DFT results

Compound, Space group, System, Theory, Remark, Surface energy [J/m2]
KTlI2(11-20) slab, R-3m, 9.8 Å slab, MACE-MPA-0 (machine-learned potential), -, 0.14
FePt5Zn4(110) slab, P4/mmm, 7.9 Å slab, optB88-vdW, doubtful: it includes the strain energy of another functional's geometry, 2.10